Simulation summary

1. cubic GaSb (F-43m, cubic), primary knock-on antimony atom, 144-atom cell, T = 0 K, struck atom bound to 4 Ga atoms, initial momentum tilted about 3° from [110] and 33° from the direction of a bonding partner, Sb atom 4.3 Å forward along the recoil axis at a lateral offset of 0.2 Å: r2SCAN molecular dynamics highest kinetic energy reached by any atom except the primary knock-on atom after a recoil of 17.2 eV 4.5 eV
2. InGaAs2, recoiling As atom, CuAu-ordered zinc blende structure, bonded to 2 Ga and 2 In, 144-atom cell at 0 K, kicked along [1 -0.15 -0.7], 42° from pointing at a bonded neighbour, on a line that passes 1.1 Å from the As atom 4.2 Å ahead: r2SCAN molecular dynamics highest kinetic energy reached by any atom except the primary knock-on atom after a recoil of 6.91 eV 1.7 eV, highest kinetic energy reached by any atom except the primary knock-on atom after a recoil of 8.29 eV 2.1 eV, highest kinetic energy reached by any atom except the primary knock-on atom after a recoil of 9.95 eV 1.6 eV, highest kinetic energy reached by any atom except the primary knock-on atom after a recoil of 11.9 eV 1.6 eV, highest kinetic energy reached by any atom except the primary knock-on atom after a recoil of 14.3 eV 1.7 eV, highest kinetic energy reached by any atom except the primary knock-on atom after a recoil of 15.7 eV 1.8 eV